Q: What does r²SCAN give for a neutral v_In center in In3Al3PAs5 (R3) (24-atom simulation cell) (remark: doubtful)?
A: The net spin magnetization integrated over the cell is 1.002 μ_B.

Task: estimate the r²SCAN+D3(BJ) result for a neutral v_O center (site 3 of 3) in NaLa2IrO6 (P21/c) (40-atom simulation cell).
Answer: net spin magnetization integrated over the cell 6 μ_B and maximum spin magnetic moment on a single atom 0.882 μ_B

Q: What does GGA-PBEsol give for a neutral v_Ti center (site 1 of 2) in SrPbTi2O6 (P-1) (40-atom simulation cell)?
A: The net spin magnetization integrated over the cell is 2 μ_B and the maximum spin magnetic moment on a single atom is 0.794 μ_B.

Q: What does AM05 give for Te substituting for Al in rhombohedral BiAlO3 (R3c) (1 in 8)?
A: The net spin magnetization integrated over the cell is 0.997 μ_B and the maximum spin magnetic moment on a single atom is 0.296 μ_B.

Task: estimate the SCAN result for a Pb_Bi center (site 1 of 4) in bismuth monobromide (P-1) (site fraction 1/16).
Answer: net spin magnetization integrated over the cell 1 μ_B and maximum spin magnetic moment on a single atom 0.290 μ_B

Task: estimate the GGA-PBEsol result for a neutral v_O center (next to 5 Li and 1 Np) in Li4NpO5 (I4/m) (30-atom simulation cell).
Answer: net spin magnetization integrated over the cell 5 μ_B

Q: What does vdW-DF2 give for a Sb_Te center in Fr2CdTe2 (Ibam) (site fraction 1/12)?
A: The net spin magnetization integrated over the cell is 1.006 μ_B and the maximum spin magnetic moment on a single atom is 0.266 μ_B.

Q: What does GGA-PBEsol give for a Ru_Nb center (site 1 of 2) in triclinic bismuth niobate (site fraction 1/4)?
A: The net spin magnetization integrated over the cell is 3 μ_B and the maximum spin magnetic moment on a single atom is 1.446 μ_B.